DFT results

HSEsol gives CoLuH<sub>3</sub> (space group Cmcm, orthorhombic) a calculated bandgap of 0.0 eV.